First-principles data

When the etch step (*Si)3Si• + CH2F2(g) → (*Si)3SiF + CH2F(g) (the dangling bond taking F from CH2F2) on Si(111), with one F on each top Si atom (1.15 nm² cell) is calculated with HSE06-D3(BJ)//r2SCAN+rVV10 (remark: this method missed its lab check on barriers; its electronic state is in doubt; semilocal DFT tends to lower or remove radicals' barriers), the activation barrier (from the adsorbed state) is 0.91 eV, the transition-state energy (relative to the separated reactants) is 0.70 eV, the reverse barrier (from the adsorbed products) is 1.18 eV and the overall barrier (largest rise from any state to a later one, desorption included) is 0.91 eV. We ran rev-vdW-DF2//r2SCAN+rVV10 on the reaction Hf-O-H* + HfCl4 → Hf-O-HfCl3* + HCl (next cycle's ligand exchange; following O-H* + HfCl4 → O-HfCl3* + HCl and then O-HfCl3* + H2O → O-HfCl2(OH)* + HCl and then O-HfCl2(OH)* + H2O → O-HfCl(OH)2* + HCl and then O-HfCl(OH)2* + H2O → O-Hf(OH)3* + HCl; the grafted Hf is bonded to one O and one OH of the surface) on hydroxylated α-cristobalite SiO2(101) with 4.9 single silanols per nm² (1.63 nm² slab cell) (remark: r2SCAN+rVV10 missed its lab check on barriers; a lower path may exist) and found that its activation barrier (from the adsorbed state) is 1.15 eV, its transition-state energy (relative to the separated reactants) is -0.53 eV, its reverse barrier (from the adsorbed products) is 0.11 eV and its overall barrier (largest rise from any state to a later one, desorption included) is 1.15 eV. When the reaction Si2H6(g) → Si2H5* + H* (dissociative adsorption; Si2H5 goes to the Ge atom and H to the Si atom) at two neighbouring rebonded atoms at a step's foot (bare Si and bare Ge) on otherwise hydrogen-terminated Si(001) 2x1 surface with rebonded SB-type steps (4.73 nm² slab cell) is calculated with rev-vdW-DF2//r2SCAN+rVV10 (remark: r2SCAN+rVV10 missed its lab check on barriers), the activation barrier (from the adsorbed state) is 0.10 eV, the transition-state energy (relative to the separated reactants) is -0.61 eV, the reverse barrier is 1.76 eV and the overall barrier (largest rise from any state to a later one) is 0.10 eV.